Computed values

hexagonal BaTiS3 in P63/mmc, No. 194, uniaxial [1-100] strain of +1% by GGA-PBE -> mean transverse strain -0.235 %
Ge6 Pb1 Si5 in P3m1, No. 156, uniaxial [0001] strain of -1.5% by r²SCAN -> mean transverse strain 0.257 %
Li2Si in R-3m, -1% uniaxial strain along [0001] by GGA-PBEsol -> mean transverse strain 0.092 %
Hf1 O8 Si2 Sn1 in I-4m2, No. 119, uniaxial [001] strain of -1% by GGA-PBEsol -> mean transverse strain 0.327 %
Bi2 O2 Se1 in I4/mmm, No. 139, uniaxial [001] strain of +1.5% by GGA-PBEsol -> mean transverse strain -0.283 %
ordered In0.5Al0.5N in P3m1, No. 156, uniaxial [0001] strain of +3% by GGA-PBE -> mean transverse strain -0.647 %
Si1 Th1 in P63/mmc, No. 194, uniaxial [0001] strain of -3% by GGA-PBEsol -> mean transverse strain 0.481 %
rutile-type IrO2, uniaxial [001] strain of -4.5% by GGA-PBEsol -> mean transverse strain 1.796 %
ordered MgS0.5Se0.5 in P3m1, No. 156, uniaxial [0001] strain of -1% by GGA-PBEsol -> mean transverse strain 0.326 %
ordered Hf0.5Zr0.5O2 in P-4m2, No. 115, uniaxial [001] strain of -1.6% by GGA-PBE -> mean transverse strain 0.162 %
HfNbCr2Mo4 in P4/mmm, -1% uniaxial strain along [001] by r²SCAN -> mean transverse strain 0.262 %
ordered MoS1.5Se0.5 in P3m1, No. 156, uniaxial [0001] strain of -3% by PBE+D3(BJ) -> mean transverse strain 0.170 %